Compound & Symmetry & Theory & Remark & Enthalpy of mixing ΔH_mix from the Pm-3m end members SrTiO3 and SrRuO3 [meV atom⁻¹] \\
\hline
Sr2TiRuO6 & Fm-3m & MACE-MPA-0 (machine-learned potential) & doubtful: the cell and its end members may not have kept one structure & -24.17 \\